Simulation summary

CaY4Al5 (P4/mmm, tetragonal) was studied in r2SCAN meta-GGA, where its formation energy equals -0.39 eV atom⁻¹.
SrCa3Mg4 (P4/mmm, tetragonal) was studied in r2SCAN meta-GGA, where its formation energy equals -0.07 eV atom⁻¹.
In the lab, Al2S3 (P61) shows a formation enthalpy of -724 kJ/mol (single crystal, 298 K). Al2S3 (dialuminum trisulfide) (Cc, monoclinic) was studied in r2SCAN meta-GGA, where its formation energy equals -1.24 eV atom⁻¹.
Within r2SCAN meta-GGA, Cs2KTmF6 (Fm-3m, cubic) is found to have a formation energy of -3.64 eV atom⁻¹.
C18H14O3 (P-1) was studied in r²SCAN+rVV10, where its formation energy equals -0.13 eV atom⁻¹.
Co2Rh4Pt3 (C2/m, monoclinic) was studied in r2SCAN meta-GGA, where its formation energy equals -0.04 eV atom⁻¹.
Within r2SCAN meta-GGA, K2SnF6 (P42/mnm) is found to have a formation energy of -2.97 eV atom⁻¹.
FeNi4Ir (Cmmm) was studied in r2SCAN meta-GGA, where its formation energy equals -0.07 eV atom⁻¹.